First-principles data

Compound  Symmetry  Case  Method  Remark  Result
Al3Zr4  P6/mmm, no. 191  -  PBE  -  average DOS within approximately ±0.2 eV of the Fermi level 0.519 states/eV per atom
Sn2CuAgNi4  Pm, no. 6  -  PW91  -  average DOS within approximately ±0.2 eV of the Fermi level 0.596 states/eV per atom
FeNiB2  Pmc21  -0.8% uniaxial strain along [010]  PBEsol  doubtful  average DOS within approximately ±0.2 eV of the Fermi level 0.227 states/eV per atom
CeLaH6  R-3m, no. 166  -3.6% biaxial strain parallel to (11-20), zero out-of-plane strain  PBEsol  doubtful  average DOS within approximately ±0.2 eV of the Fermi level 0.882 states/eV per atom
WTi4C5  R-3m  -  PBEsol  -  average DOS within approximately ±0.2 eV of the Fermi level 0.246 states/eV per atom
niobium nitride (NbN)  Fm-3m, no. 225  constrained to the ZrN lattice  PW91  -  average DOS within approximately ±0.2 eV of the Fermi level 0.564 states/eV per atom; ⟨vF⟩ 7.211 10⁵ m/s
HfSiN2  P4/mmm, no. 123  -  PBE  -  average DOS within approximately ±0.2 eV of the Fermi level 0.399 states/eV per atom; ⟨vF⟩ 7.315 10⁵ m/s; Hill shear modulus 65.66 GPa; VRH-averaged elastic modulus E 177.4 GPa; second-order elastic constant C11 344.2 GPa; second-order elastic constant C12 145.1 GPa
delta-tungsten mononitride  -  -  LDA  -  average DOS within approximately ±0.2 eV of the Fermi level 0.520 states/eV per atom; ⟨vF⟩ 6.966 10⁵ m/s